DFT results

[HSE06] ordered Ba₀.₂₅Ca₀.₇₅S (Cmmm, orthorhombic): computed band gap E_g = 3.21 eV
[PBEsol] Cr₃Au (Cmmm, orthorhombic) (remark: not the ground state; doubtful): cell volume per atom = 12.8 Å^3/atom
[r2SCAN] Sn₂TiS₆ (P3̄1m, trigonal) (remark: doubtful: it includes the strain energy of another functional's geometry): enthalpy of formation = -0.77 eV atom⁻¹
[r2SCAN] Sc₆AlGaO₂ (Fmmm, orthorhombic): cell volume per atom = 17.0 Å^3/atom
[WC] cubic V₃Si, +1% uniaxial deformation along [110]: density of electronic states g(E) within roughly 0.2 eV on either side of the Fermi level = 1.517 states/eV per atom
[PET-OMAD-S (machine-learned potential)] CaLaAuGa (F-43m): lowest q = 0 optical phonon frequency ν_opt (minus sign if imaginary) = 61.41 1/cm
[PET-OMat-S (machine-learned potential)] InFeGaF₆ (C2, monoclinic): lowest q = 0 optical phonon frequency ν_opt (minus sign if imaginary) = 50.92 1/cm
[PBEsol] A15 Mo₃Si, uniaxially strained by -4.5% along [001], zero transverse strain (remark: doubtful): density of electronic states g(E) within roughly 0.2 eV on either side of the Fermi level = 0.479 states/eV per atom
[PET-OMat-S (machine-learned potential)] LiYO₂ (P4/nmm, tetragonal): bulk modulus B = 110 GPa
[mBEEF] YbCo₂Ga₂ (I4/mmm, tetragonal), (001) biaxial strain, ε = -3%: density of electronic states g(E) within roughly 0.2 eV on either side of the Fermi level = 0.624 states/eV per atom, energy relative to the unstrained structure = 12.68 meV atom⁻¹, direction-averaged in-plane stress σ_ip (positive for tension) = -1.404 GPa
[PBEsol] matlockite-type BaFI (P4/nmm, tetragonal): lowest q = 0 optical phonon frequency ν_opt (minus sign if imaginary) = 65.95 1/cm, orientationally averaged electronic relative permittivity ε_r,∞ = 3.903, direction-averaged n(0) = 1.976, birefringence (n_e − n_o) = -0.049
[BLYP] Mg₅ZnSe₃Te₃ (P3m1, trigonal), (112̄0) biaxial strain, ε = +1.5%: cell volume per atom = 32.0 Å^3/atom